RPA@r2SCAN run on Mo1 N2 Ru1 Ti1 V1 in C2 finished: energy of mixing from Ti2MoRuN2 and V2MoRuN2 in the Imm2 structure = -10.97 meV/atom